Crystal & Symmetry & Functional & Volume [A^3/atom] \\
\hline
AgAlGeO4 & I-4 & PET-OMAD-S (machine-learned potential) & 14 \\